We ran HSE06 on YCuOS in #67 and found that its calculated band gap is 2.14 eV.